DFT results

Crystal & Space group & System & Functional & Theoretical band gap [eV] & lab value \\
\hline
SrAl$_2$SnO$_6$ & R$\bar{3}$ & - & LDA & 4.0 & - \\
LiAuH2 & R-3m & -3% uniaxial strain along [11-20] & PBEsol+D3 & 0.0 & - \\
KLaTi$_2$O$_6$ & C2/m & - & LMBJ & 4.6 & - \\
Ti2Rh & I4/mmm & -2% uniaxial strain along [001] & mBEEF & 0.0 & unstrained Ti2Rh (phase not stated): band gap 0 eV (a metal, no gap) \\
BaMg2As2O8 & R-3 & at 4.5 GPa & r²SCAN & 4.6 & - \\
Sr$_2$Au$_2$GeSi & P4mm & - & GGA-PBEsol & 0.0 & - \\
ZrSn2SSe5 & P3m1 & - & HSE & 1.3 & - \\
Hf$_3$PbO$_8$ & I$\bar{4}$2m & - & HISS+SOC & 4.3 & - \\